## the reaction HCOOH* → HCO* + OH* on Ru(0001) precovered with 2.9 tmm per nm², 1.02 nm² cell, tmm: trimethylenemethane
RPBE//rev-vdW-DF2 results
remark: any barrier to entering the layer is left out
energy of the transition state relative to the gas-phase reactant: 1.29 eV